R-Nb₂O₅ [C2/m]; r2SCAN; formation energy: -2.9 eV atom⁻¹ [expt.: Nb2O5 (phase not stated): formation enthalpy = -1940 kJ/mol (298 K)]
Bi₂W₄SeS₇Cl₆ [P3]; r2SCAN; formation energy: -1.0 eV atom⁻¹
TaZn₂ Laves phase; r2SCAN; formation energy: -0.2 eV atom⁻¹
CsAsSeS₅ [P1]; r2SCAN+rVV10; formation energy: -0.4 eV atom⁻¹
AgCuReCl₆ [R-3]; r2SCAN+rVV10; formation energy: -0.8 eV atom⁻¹
NaGeP [P6₃mc]; r2SCAN+rVV10; formation energy: -0.4 eV atom⁻¹
Bi12MoSb11Te36 [P1]; r2SCAN+rVV10; formation energy: -0.2 eV atom⁻¹
Li₂Nb₇O₁₁ [P-3m1]; r2SCAN; formation energy: -2.5 eV atom⁻¹
PbO [P63mc]; r2SCAN; formation energy: -1.0 eV atom⁻¹ [expt.: PbO (litharge, P4/nmm): formation enthalpy = -219 kJ/mol, or -1.135 eV/atom (298 K)]
Sc₄HfSiO₄(AsO₄)₄ [I4₁/a]; r2SCAN; formation energy: -2.7 eV atom⁻¹
MgHgCdZnTe₄ [I-4]; HSE06+D3; formation energy: -0.5 eV atom⁻¹
Cs2Co3Ga13 [Pmma]; r2SCAN+rVV10; formation energy: -0.2 eV atom⁻¹